Simulation summary

Q: What does PBEsol ΔSCF on r2SCAN geometries give for F on O's site next to Mg on Ga's site in beta-Ga2O3 (C2/m) (charge 0, on the O site with 3 Ga at 1.84 to 1.94 Å and the Ga site with 6 O at 1.94 to 2.07 Å, atom: Mg with 5 O at 1.97 to 2.11 Å and 1 F at 2.11 Å, part of the defect) (remark: such values missed their lab check, which had only other elements; the frozen core may make Mg's shifts 10 to 20% too large)?
A: The core-level Mg 2p binding-energy shift (relative to Mg on Ga's site at charge -1) is 0.76 eV.